formula	space group	method	remark	result
Ni4PtAl3	P4/mmm	PET-OMat-S (machine-learned potential)	-	lowest ω_opt(Γ) (< 0 if imaginary) 120.2 cm⁻¹
cubic Cs2AgIrCl6	Fm-3m, cubic	DFT (LDA)	doubtful: it includes the strain energy of another functional's geometry	E_form -1.4 eV/atom